Formula	Space group	Method	Color coordinate L*	CIE a*	b* coordinate in CIELAB colour space	C* value in CIELAB color space
Ru2HfIn	Fm-3m	r²SCAN	75	6	10	11
CaPt2InSi	P4/nmm	r²SCAN	84	-2	13	13
V₂Ga₅	P4/mbm, no. 127	r²SCAN	80	0.00	4	4
EuAuCd	Pnma	r²SCAN	80	0.00	4	4
AgSe3	I4/mmm	r²SCAN	97	-1	3	3
Cs2CaYbP2	P-4m2	r2SCAN+rVV10	54	-1	-9	9
HfTiW4	F-43m	r²SCAN	82	-1	2	2
CaAu₆Al₃	P1, no. 1	r²SCAN	86	1	4	4